Calculated properties

formula	space group	case	functional	remark	result
quartz (silicon(IV) oxide)	#154	substitutional copper on the silicon site (CuSi), net spin moment: 2 μB for charge -1, 1 μB for charge -2	HISS	such values missed their lab check	vertical optical emission energy, conduction band to defect, charge -1 before capture 3.06 eV; E_abs for electron photoemission to the conduction band from q = -2 (vertical) 5.33 eV; classical (Franck-Condon) emission energy for radiative hole capture at charge -2 3.64 eV; vertical optical transition energy for hole ionization at q = -1 5.91 eV
gaseous CoOI2	-	name: diiodooxocobalt	ωB97M-V//ωB97X-D3(BJ)	a ground state's spin is unsure	I 5p AO contribution to the ionized MO (vertical ionization) 90 %; Co 3d AO contribution to the ionized MO (vertical ionization) 6 %; rms radius of the orbital vacated by ionization without geometry relaxation 2.3 Å
N_O defect in a-In-Ga-Zn-O with a cation ratio of In:Ga:Zn = 1:1:4	-	threefold O site in the pristine host, with Ga at 1.82 Å and Zn at 1.89 and 1.92 Å	HSE06 hybrid DFT	a learned potential made the glass; not checked against measurements, and a related check on crystals missed; one site in one model	(+/−) transition level above the valence band 1.61 eV
dissociative attachment (e + CuF → Cu⁻ + F, gas phase)	-	-	PBE0-D3(BJ)//ωB97X-D3(BJ)	not checked against measurements	0 K thermochemical limit for the reaction 2.85 eV
Si(111), with one CH3 on each top Si atom	-	band of the antisymmetric C-H stretch of CH3 bonded to Si (18 modes per cell), 1.2 nm² cell	r²SCAN+rVV10	-	intensity-weighted band center in the harmonic approximation 3108 cm⁻¹; 0→1 transition wavenumber (Morse oscillator estimate) 2981 cm⁻¹; vibrational wavenumber in the harmonic approximation with hydrogen exchanged for deuterium 2300 cm⁻¹
adsorbate-free (-111) face of monoclinic-phase HfO2	-	band of the Mo-O stretch of O bonded to two Hf and Mo (one mode per cell) at the reacting site after the step MoO2Cl2 → MoO2Cl* + Cl*, in-plane cell area of 1.3 nm²	r²SCAN+rVV10	not checked against measurements; the product may have lower forms	IR intensity per cell with the field normal to the surface 42 km/mol
gaseous CFBr2I	-	name: dibromofluoroiodomethane	ωB97X-D3(BJ)	-	C–F distance 1.345 Å; C–Br distance (center to ligand) 1.922 Å; C–I distance 2.126 Å; Br–C–Br angle 110 °; ∠Br–C–F 108 °; ∠Br–C–I 111 °
single N-for-O substitution in an amorphous InGaZnO4 model obtained by cooling at 270 K ps⁻¹	-	at an O site with original Zn–O bonds of 1.87 and 1.98 Å and In–O bonds of 2.08 and 2.22 Å	HSE06 hybrid DFT	a learned potential made the glass; not checked against measurements, and a related check on crystals missed; a single hole may be bound too weakly; one site in one model	(0/−) acceptor level below the conduction band 0.99 eV; (0/−) acceptor level above the valence band 1.33 eV
a-InGaO (In:Ga = 1:2)	-	O atom (bonded to 2 In and 1 Ga; 3.53 Å from the defect) at an O vacancy (charge 0; the missing O was bonded to 4 In; nearest metals In at 1.9 Å, In at 2.1 Å, In at 2.2 Å, Ga at 3.3 Å and In at 3.6 Å)	LAK on r²SCAN geometries	such values missed their lab check; a learned potential made the glass	C_Q (e²qQ/h) of ¹⁷O 5.48 MHz
titanium monoaluminide	#123	P bound to the Al vacancy	PBEsol on rescaled r²SCAN geometries	not checked against measurements; run without spin, though r2SCAN would give the crystal moments	base-10 logarithm of the number of vacancies per host atom needed to bind half of the phosphorus atoms at 100 °C -59.5; base-10 logarithm of the number of vacancies per host atom needed to bind half of the phosphorus atoms at 400 °C -33.6; base-10 logarithm of the number of vacancies per host atom needed to bind half of the phosphorus atoms at 800 °C -21.6
pristine Ru(0001)	-	C atom (bonded to H, 2 C and Zr; one of 5 alike) of intact adsorbed ZrCp(NMe2)3, adsorption density 0.99 nm⁻²	r²SCAN ΔSCF on r²SCAN+rVV10 geometries	not checked against measurements; the hole is probably overscreened in this small cell; a charge-transfer final state, so the main line may lie higher	core-level C 1s binding-energy shift (relative to C bonded to H, 2 C and Zr in gaseous ZrCp(NMe2)3, after adding the adsorbate-free surface's work function) 0.39 eV; final-state (screening) part of the C 1s shift (relative to C bonded to H, 2 C and Zr in gaseous ZrCp(NMe2)3, after adding the adsorbate-free surface's work function) -1.60 eV
bcc W(110) / δ-Ni2Si(010) junction	-	layers listed bottom to top, 9:2 commensurate supercell, up to 2.1% strain, close-packed directions misaligned by 6° between successive crystals	PBEsol + Landauer transport	the same calculation in r2SCAN missed its lab check on sharp joins of pure metals; an idealized interface	specific resistance 2.32 fΩ m²; average electron reflection coefficient, incident from the bottom W 68.1 %; mean electron reflection probability for incidence from the upper Ni2Si 61.0 %; conductance per area from the Landauer formula 0.2780 ×10¹⁵ S/m²
O vacancy with added NH near the interface of amorphous Al2O3 on bixbyite In2O3(001)	-	0.0 Å away from interface 1, within the bixbyite In2O3	r2SCAN meta-GGA	one site in one model; shallow levels aren't counted	stable defect charge q over the entire band gap of bixbyite-type In2O3 0.00 e
monoclinic ZrO2	P21/c	F on O's site next to a vacancy of O, charge 0, spin 1/2, on the O site with 4 Zr at a mean 2.21 Å and the O site with 3 Zr at a mean 2.09 Å, about C1 symmetry, nucleus: Zr with 5 O at 2.11 to 2.23 Å and 1 F at 2.23 Å, with the most spin	DD-PBE0 on HSE06 geometries	hardly checked against measurements for such a metal; the orbital term is left out, and may be large; the isotropic part lacks core polarization	b(⁹¹Zr) (axial hf coupling, A∥ = a + 2b) -11.2 MHz
bare W(110) surface	-	reaction Mo(NtBu)2(NMe2)2 → Mo(NtBu)2(NMe2)* + NMe2* (Mo(NtBu)2(NMe2)2 = bis(tert-butylimido)bis(dimethylamido)molybdenum) at a full inhibitor layer of bis(dimethylamino)dimethylsilane (bound by SiMe2(NMe2)2 → SiC4H12N* + C2H6N*; 1.3 per nm²), surface cell area 1.48 nm², p = 10 Pa	transition-state theory on r²SCAN+rVV10	not checked against measurements; a product has no bond to the surface, and might desorb; the inhibitors move aside, over an unknown barrier; with estimated vibrations	lg(k_rev/s⁻¹), T = 250 °C -8.9
gaseous tert-butylamine (tBuNH2)	-	N atom (bonded to 2 H and C), isolated molecule	r²SCAN+rVV10	-	d_N-H 1.02 Å; d_N-C 1.47 Å